Computed values

orthorhombic MgRuO₄ in Pnc2, No. 30, (001) in-plane biaxial strain of +1.6%; SevenNet-0 (machine-learned potential) (remark: without LO-TO splitting); highest Γ-point phonon frequency 647 cm⁻¹
tetragonal BeCdSn₂As₄ in I-4, No. 82; r2SCAN (remark: without LO-TO splitting); highest Γ-point phonon frequency 473 cm⁻¹
cubic MoTi₂Al in Fm-3m, No. 225; PET-OMat-S (machine-learned potential) (remark: without LO-TO splitting); highest Γ-point phonon frequency 330 cm⁻¹
Sc2RhZn in P4/mmm; r2SCAN (remark: without LO-TO splitting); highest Γ-point phonon frequency 265 cm⁻¹
rhombohedral In₆AlAs₆Sb in R3m, No. 160; r2SCAN (remark: without LO-TO splitting); highest Γ-point phonon frequency 355 cm⁻¹
orthorhombic GaAlBP₃ in Imm2, No. 44; PBEsol+D3(BJ)-ATM (remark: without LO-TO splitting); highest Γ-point phonon frequency 654 cm⁻¹
orthorhombic Zr₂Ti₃VO₂ in Imm2, No. 44, uniaxial strain ∥ [010]: -1.2%; PET-MAD-S 1.6 (machine-learned potential) (remark: without LO-TO splitting); highest Γ-point phonon frequency 530 cm⁻¹
Sn3Pb2Si3 in P3m1, +1% biaxial strain in the (10-10) plane, other dimensions held; PBEsol (remark: without LO-TO splitting); highest Γ-point phonon frequency 307 cm⁻¹